Simulation summary

tetragonal C₃Ge₂Si₅ (I4̄m2), +0.8% isotropic strain within the (001) plane by GFN1-xTB (tight binding) → computed smallest direct gap 0.476 eV
monoclinic La₂Ni₂Zn (C2/m) by HSE06 → density of states within about 0.4 eV of the Fermi level 0.553 states/eV per atom
Ag3SbS2Te2 (C2) by r²SCAN+D4 (remark: doubtful: it includes the strain energy of another functional's geometry) → formation energy -0.1 eV per atom
hexagonal AlTa (P6̄m2) by r²SCAN (remark: without LO-TO splitting) → highest zone-center phonon frequency 336 cm⁻¹
rhombohedral FeLa₂NiO₆ (R3̄) by rVV10 → formation energy -2.5 eV per atom
tetragonal Mn₃Pt₂ (P4/mmm), uniaxial [100] strain of +2%, laterally clamped by WC (remark: not the ground state; doubtful) → computed band gap 0.0 eV
awaruite (FeNi₃) by r²SCAN → lattice constant a 3.514 Å, density 8.876 g/cm³, mean distance to the nearest neighbour 2.485 Å, shortest distance from Ni to its first shell of neighbours 2.485 Å, longest distance from Ni to its first shell of neighbours 2.485 Å [measured: a = 3.552 Å (ordered Cu3Au type)]
tetragonal Ag₂GeHgTe₄ (I4̄) by HISS → computed band gap 1.0 eV
MgCd5S2Te4 (P3m1) by HSE06 → computed smallest direct gap 1.073 eV
tetragonal MoNi₂Ti₃ (P4/mmm) by optB88-vdW → volume 14 Å³ per atom
tetragonal Si₂Ti₂W (P4/mbm) by MS-PBEl → formation energy -0.6 eV per atom
trigonal AsGaIn₂Sb₂ (P3m1), +0.75% isotropic strain within the (0001) plane by SevenNet-0+D3(BJ) (machine-learned potential) → volume 31 Å³ per atom
tetragonal Ag₂CaCd₂ (I4/mmm) by optB88-vdW → computed band gap 0.0 eV
tetragonal Mg₆SrY (P4/mmm) by PET-MAD-S 1.6 (machine-learned potential) → formation energy 0.0 eV per atom
trigonal AsGa₃In₃P₅ (P3m1) by r²SCAN → lattice constant a 4.035 Å, lattice constant c 19.90 Å, density 4.636 g/cm³, mean distance to the nearest neighbour 2.437 Å
cubic BiMgNa (F4̄3m) by AM05 → volume 30 Å³ per atom